First-principles data

Formula, Symmetry, Case, Theory, Remark, E_form [eV]
IrRh₇, Fm3̄m, "neutral rhodium vacancy (next to 2 Ir and 10 Rh), 32-atom cell, Rh-rich", MACE-MPA-0 (machine-learned potential), -, 1.94
MgMnVP2O8F2, P-1, "neutral O vacancy (site 4 of 4), 30-atom cell, from the pure elements", PBEsol, -, 4.41
FePtPdNi, I4̄m2, "neutral iron antisite on the nickel site, 32-atom cell, from the pure elements", r2SCAN+rVV10, doubtful: it includes the strain energy of another functional's geometry, -0.24
Sc₃As₂Te, I4/mmm, "neutral arsenic vacancy, 30-atom cell, from the pure elements", BEEF-vdW, doubtful: it includes the strain energy of another functional's geometry, 3.34
Cu₂BiInSe₄, I4̄2m, "neutral selenium antisite on the bismuth site, 32-atom cell, from the pure elements", r²SCAN, -, 1.65
V₄SbSe₈, I4̄m2, "neutral vanadium antisite on the selenium site (7-fold site), 26-atom cell, from the pure elements", MACE-MPA-0 (machine-learned potential), doubtful: a label or description may not fit the structure that was computed, 0.97
Sn₆Ge₇Si₃, Pm, "neutral tin vacancy (site 2 of 6), 32-atom cell, from the pure elements", MACE-MPA-0 (machine-learned potential), -, 1.36
La₄Cu₃S₄O₄, Fmm2, "neutral copper vacancy (site 2 of 2), 30-atom cell, from the pure elements", r2SCAN+rVV10, -, 1.13
tetragonal SrNbO₃, -, "neutral oxygen self-interstitial, 30-atom cell, from the pure elements", MACE-MPA-0 (machine-learned potential), -, -2.39
Sr2PtH4, I4/mmm, "neutral H vacancy (1-fold site), 35-atom cell, from the pure elements", BEEF-vdW, doubtful: it includes the strain energy of another functional's geometry, 1.42
Tl₄ZrTe₄, C2/m, "neutral thallium vacancy (5-fold site), 27-atom cell, from the pure elements", r2SCAN+rVV10, -, 1.21
Ge6SSe4Te, P3m1, "neutral S-on-Se antisite (site 1 of 4), 36-atom cell, from the pure elements", r²SCAN, -, 0.02
NaICl2, R-3m, "neutral I-on-Na antisite, 28-atom cell, from the pure elements", HSE06, doubtful: it includes the strain energy of another functional's geometry, 5.20
Ti2GaC, R-3m, "neutral C-on-Ga antisite, 64-atom cell, from the pure elements", HSE06, doubtful: it includes the strain energy of another functional's geometry, 4.25
In₂Al₂AsSb₃, P3m1, "neutral arsenic antisite on the antimony site (site 1 of 3), 32-atom cell, from the pure elements", PBEsol, -, -0.27
Li₂CrCl₄, C2/c, "neutral interstitial oxygen, 28-atom cell, from the pure elements", TPSS, not the ground state; doubtful: it includes the strain energy of another functional's geometry, -0.82
InMnGaF₆, P312, "neutral fluorine self-interstitial, 27-atom cell, from the pure elements", HSE06, doubtful: it includes the strain energy of another functional's geometry, -0.66
Pb₅Sn₂Se₇, Immm, "neutral tin antisite on the selenium site (site 4 of 4), 28-atom cell, from the pure elements", HSE06, doubtful: it includes the strain energy of another functional's geometry, 3.00
CoPt₂Ni, Pmm2, "neutral cobalt vacancy, 32-atom cell, from the pure elements", r2SCAN+rVV10, doubtful: it includes the strain energy of another functional's geometry, 1.60
Sr6CSeCl6, P4/mmm, "neutral Cl vacancy (site 1 of 3), 28-atom cell, from the pure elements", PET-OMat-S (machine-learned potential), -, 4.55
orthorhombic BaCu₂S₂, -, "neutral sulfur vacancy (site 1 of 2), 40-atom cell, from the pure elements", r2SCAN+D4, -, 3.81
Hf₁₀Ga₆C, P3̄1m, "neutral gallium self-interstitial, 34-atom cell, from the pure elements", MS-B86bl, doubtful: it includes the strain energy of another functional's geometry, 0.47
HfRh₆Ga, P4/mmm, "neutral interstitial oxygen, 32-atom cell, from the pure elements", PBEsol, -, -0.92
GaBNP, -, "neutral gallium antisite on the boron site in a sheet, 32-atom cell, from the pure elements", HSE06, doubtful: it includes the strain energy of another functional's geometry, 1.44
In4GaAlN6, R3, "neutral N vacancy (next to 1 Ga and 3 In), 24-atom cell, from the pure elements", r2SCAN+D3(BJ), -, 2.07
Ti3MnPd4, P4/mmm, "neutral Ti vacancy (8-fold site), 32-atom cell, from the pure elements", PBEsol, -, 2.61
Mg₇In, C2/m, "neutral interstitial nitrogen, 32-atom cell, Mg-rich", r2SCAN+SOC, doubtful: it includes the strain energy of another functional's geometry, -0.78
Pd₃Cu₃Sn₂, Pmm2, "neutral palladium antisite on the copper site (site 1 of 2), 32-atom cell, from the pure elements", r2SCAN+SOC, doubtful: it includes the strain energy of another functional's geometry, -0.66
In3Ga4AlSb8, Pm, "neutral In interstitial, 32-atom cell, from the pure elements", HSE06, doubtful: it includes the strain energy of another functional's geometry, 2.65
InAl₆Sb₇, R3m, "neutral antimony vacancy (site 1 of 7), 42-atom cell, from the pure elements", BEEF-vdW, doubtful: it includes the strain energy of another functional's geometry, 3.16
Cd₄ZnSeTe₄, Cm, "neutral cadmium vacancy (site 2 of 4), 30-atom cell, from the pure elements", MACE-MPA-0 (machine-learned potential), -, 1.46
Y₈InSn₅, I4̄, "neutral yttrium vacancy (site 2 of 2), 28-atom cell, from the pure elements", SevenNet-l3i5 (machine-learned potential), -, 2.18